Computed values

At the transition-state theory on r2SCAN+rVV10 (no better than guessing on published processes) level, the initial uptake of bis(ethylcyclopentadienyl)ruthenium after the inhibitor bis(dimethylamino)dimethylsilane (100 Pa; a layer with a one-molecule gap in each cell wherever it stays, which leaves SiOCH with none) on bare Cu(111) versus methylated amorphous SiO2 (a model of SiOCH), with 2.8 Si-CH3 and 1.4 OH per nm² (precursor at 10 Pa) (remark: this method missed its lab check on sticking probabilities; first steps on ideal surfaces, not a film's selectivity; one patch of a glass that a learned potential made; the slab may have a lower form; this approach missed its lab check on selectivity; uptake on Cu(111) may be too high; uptake on SiOCH may be too high) shows a base-10 logarithm of the uptake rate on Cu(111) relative to SiOCH at 250 °C of 15.8 and a base-10 logarithm of the uptake rate on Cu(111) relative to SiOCH at 350 °C of 12.6.